When N on O's site next to Sr on Zr's site in monoclinic ZrO2 [P21/c] (charge +2, spin 1/2, on the O site with 3 Zr at a mean 2.09 Å, about C1 symmetry, nucleus: Zr with 7 O at 2.01 to 2.35 Å, 3.15 Å from the atom with the most spin) is calculated with DD-PBE0 on HSE06 geometries, the quadrupolar coupling constant of ⁹¹Zr is -38.5 MHz and the net unpaired spin inside the atomic Voronoi polyhedron is 0.010 electrons.